First-principles data

Calculations on F interstitial at the (111) ISF in Au in #225 with RPBE on rescaled r2SCAN geometries (VASP) (remark: not checked against measurements) yield a segregation energy (on the lowest site in the fault, negative if bound) of 0.011 eV.
Calculations on Br substituting for one Ti atom in the outermost layer of the Si/Ti-terminated C54-TiSi2(131) surface (lattice constants ordered a < b < c, bromine displaced from the site upon relaxation) with RPBE on rescaled rev-vdW-DF2 geometries (remark: the same calculation in rev-vdW-DF2 missed its lab check on pure metals; metastable, as the impurity lies lower away from the site; reference state: a host atom moved far off its site; reference state: metastable, as a structure with a displaced host atom lies lower) yield a segregation energy (from the like site 4.6 Å deep, negative if this site is favored) of -5.12 eV.
With PBEsol on r2SCAN geometries, we obtain for lithium on the titanium sublattice at the γus configuration for (10-10) slip by 1/3[-12-10] in Ti in #194 (remark: not checked against measurements) a segregation energy (on the site nearest the fault plane, negative if bound) of 0.109 eV and a segregation energy (on the lowest site near the fault, negative if bound) of -0.107 eV.
Calculations on Ir in place of one Al atom in the top plane of the Al-terminated NiAl(100) surface with r2SCAN+rVV10 on rescaled rev-vdW-DF2 geometries (remark: the same calculation in rev-vdW-DF2 missed its lab check on pure metals) yield a segregation energy (from the like site 5.7 Å deep, negative if this site is favored) of -1.44 eV.
With r2SCAN meta-GGA, we obtain for manganese on the platinum sublattice at the γus configuration for (111) slip by 1/6[11-2] in Pt in #225 (remark: not checked against measurements) a segregation energy (on the site nearest the fault plane, negative if bound) of 0.030 eV, a segregation energy (on the lowest site near the fault, negative if bound) of -0.052 eV and a change in the fault energy per 1% of sites (estimated for a dilute random solution) of -3.5 mJ/m².